Simulation summary

GGA-PBE gives rock salt CaS (Fm-3m) (+1.5% (001) biaxial strain) (remark: doubtful) an electron effective mass m* of 0.44 m0.
SevenNet-l3i5+D3(BJ) (machine-learned potential) predicts that AlNO4 (I-4) has a cell volume per atom of 11.1 Å^3/atom.
PET-MAD-S 1.6 (machine-learned potential) gives Zn3CdS3Se (Cm) a cell volume per atom of 21.8 Å^3/atom.
GGA-PBEsol predicts that ErYAgCd (F-43m) has an electronic density of states near the Fermi level (within about 0.2 eV) of 1.776 states/eV per atom, a mean magnitude of the group velocity on the Fermi surface of 1.701 10⁵ m/s, a spin polarization ratio near the Fermi energy of -64.75 % and a maximum spin magnetic moment on a single atom of 2.442 μB.